Compound, Space group, Case, Theory, Remark, Result
VTaC2, -, "slab model of the (100) surface, approx. thickness 13 Å, Cr instead of the outermost V", DFT-PBEsol, doubtful, spin polarization near the Fermi level 13.83 %; largest local spin magnetic moment μ_spin 0.603 μ_B
Ruddlesden-Popper Ba2SnO4, I4/mmm, "Na substituting for Ba, 1 in 10", DFT (r2SCAN), -, net spin magnetization integrated over the cell 1 μ_B; largest local spin magnetic moment μ_spin 0.121 μ_B
LaZnAl2Si, I4mm, "neutral La vacancy, 25-atom cell", DFT-PBEsol, -, DOS within ~0.4 eV of EF 0.427 states/eV per atom
tetragonal BeCd3S4(100) surface, "I-42m, No. 121", 8.4 Å thick film, DFT (LDA), doubtful: it includes the strain energy of another functional's geometry, specific surface energy 1.38 J m-2